DFT results

InGaZnO4 (amorphous, low density, 5.53 g/cm³), Zn atom (neighbours O at 1.94, 1.95, 2.02 and 2.06 Å; nearest metal Ga at 3.03 Å; 3.72 Å from the defect) at an O vacancy holding one H (charge 0; as H on metal; the missing O was bonded to 4 In; nearest metals In at 2.2 Å, In at 2.3 Å, In at 2.6 Å, In at 2.7 Å and Ga at 3.6 Å) by LAK on r2SCAN geometries (remark: not checked against measurements; a learned potential made the glass; the isotropic part lacks core polarization; this form is never the stable one in HSE06) → isotropic ⁶⁷Zn hyperfine coupling 12.0 MHz, principal ⁶⁷Zn hyperfine value (smallest in size) 11.1 MHz, principal ⁶⁷Zn hyperfine value (middle in size) 11.3 MHz, principal ⁶⁷Zn hyperfine value (largest in size) 13.7 MHz
amorphous ternary oxide containing indium and zinc in a mole ratio of 1 to 5, Zn atom (neighbours O at 1.95, 1.96 and 1.99 Å; nearest metal Zn at 2.86 Å; 1.96 Å from the defect) at an O vacancy with one H 2.1 Å away (charge 0; as H on metal; the missing O was bonded to 4 Zn; the metals nearest to the vacant site are Zn at 1.9 Å, Zn at 2.0 Å, Zn at 2.1 Å, Zn at 2.4 Å and Zn at 2.7 Å) by DFT (r2SCAN) (remark: not checked against measurements; a learned potential made the glass; it may ionize in a larger cell; the isotropic part lacks core polarization; this form is never the stable one in HSE06) → isotropic ⁶⁷Zn hyperfine coupling 160 MHz, principal ⁶⁷Zn hyperfine value (smallest in size) 153 MHz, principal ⁶⁷Zn hyperfine value (middle in size) 154 MHz, principal ⁶⁷Zn hyperfine value (largest in size) 172 MHz
amorphous ternary oxide containing gallium and zinc in a mole ratio of 1 to 2, Zn atom (neighbours O at 1.90, 1.93 and 1.99 Å; H at 1.71 Å; nearest metal Zn at 2.90 Å; 1.71 Å from the defect) at an O vacancy holding one H (charge 0; as H on metal; the missing O was bonded to 1 Ga and 2 Zn; nearest metals Zn at 1.7 Å, Ga at 1.9 Å, Zn at 2.3 Å, Zn at 3.2 Å and Zn at 3.4 Å) by DFT (r2SCAN) (remark: not checked against measurements; a learned potential made the glass; it may ionize in a larger cell; the isotropic part lacks core polarization; this form is never the stable one in HSE06) → isotropic ⁶⁷Zn hyperfine coupling 44.0 MHz, principal ⁶⁷Zn hyperfine value (smallest in size) 39.8 MHz, principal ⁶⁷Zn hyperfine value (middle in size) 41.2 MHz, principal ⁶⁷Zn hyperfine value (largest in size) 50.9 MHz